DFT results

Q: What does r2SCAN+rVV10 give for the reaction C4H11O3Si* + H* → Si(nBu)(OH)3 at a full inhibitor layer of butyltrihydroxysilane (bound by Si(nBu)(OH)3 + OH* → SiC4H11O3* + H2O; 3.6 per nm²) on amorphous Al2O3 with 7.2 OH per nm² (1.11 nm² cell) (remark: one patch of a glass that a learned potential made; the slab has a lower form)?
A: The Bader charge of the reacting Al atom at the transition state is 2.59 e and the Bader charge of the reacting H atom at the transition state is 0.62 e.